Q: What does PBEsol+D3 give for LiH3O2 [C2/m]?
A: The conduction-band effective mass is 0.55 mₑ.

Q: What does HSE06+D3(BJ) give for a two-dimensional crystal of monoclinic ordered W₀.₂Mo₀.₈S₂ [#8] (2 layers)?
A: The conduction-band effective mass is 0.37 mₑ.